DFT results

1. HfIrSn (space group F-43m): Meep, on r2SCAN contrast of the reticle's dense line/space pattern 93.3 %, mask-induced best-focus difference between two pitches 6.5 nm
2. ordered W0.5Mo0.5O3 (space group P21/c): r2SCAN+U cell volume per atom 13 Å³ per atom
3. Ce3Be3Cr2O12 (space group Ia-3d): r2SCAN+U enthalpy of formation -3.1 eV atom⁻¹
4. SrPo2O2(BO3)2 (space group R-3m): HSE06 calculated energy gap 3.9 eV